- SrGaSn [P3m1]: r²SCAN phonon-limited resistivity at 300 K along the best direction in r2SCAN 76.91 μΩ cm, ratio of the highest to the lowest resistivity by direction in r2SCAN 1.11, phonon-limited resistivity at 77 K by Ziman's formula in r2SCAN 17.91 μΩ cm, rise of the phonon-limited resistivity with temperature at 300 K in r2SCAN 0.340 % per K, Drude lifetime of the electrons at 300 K in r2SCAN 4.6 fs, plasma energy in r2SCAN 3.64 eV
- FeBe<sub>4</sub>Al [F-43m]: r²SCAN phonon-limited resistivity at 300 K along the best direction in r2SCAN 22.59 μΩ cm, ratio of the highest to the lowest resistivity by direction in r2SCAN 1.00, phonon-limited resistivity at 77 K by Ziman's formula in r2SCAN 1.09 μΩ cm, rise of the phonon-limited resistivity with temperature at 300 K in r2SCAN 0.496 % per K, Drude lifetime of the electrons at 300 K in r2SCAN 14.8 fs, plasma energy in r2SCAN 3.82 eV
- CaMgAg<sub>5</sub> [I-4m2]: r²SCAN phonon-limited resistivity at 300 K along the best direction in r2SCAN 7.33 μΩ cm, ratio of the highest to the lowest resistivity by direction in r2SCAN 1.01, phonon-limited resistivity at 77 K by Ziman's formula in r2SCAN 1.43 μΩ cm, rise of the phonon-limited resistivity with temperature at 300 K in r2SCAN 0.349 % per K, Drude lifetime of the electrons at 300 K in r2SCAN 19.3 fs, plasma energy in r2SCAN 5.86 eV
- ZnSc6N4 [I4/mmm]: r²SCAN phonon-limited resistivity at 300 K along the best direction in r2SCAN 21.00 μΩ cm, ratio of the highest to the lowest resistivity by direction in r2SCAN 22.59, phonon-limited resistivity at 77 K by Ziman's formula in r2SCAN 2.75 μΩ cm, rise of the phonon-limited resistivity with temperature at 300 K in r2SCAN 0.442 % per K, Drude lifetime of the electrons at 300 K 18.5 fs, plasma energy in r2SCAN 2.93 eV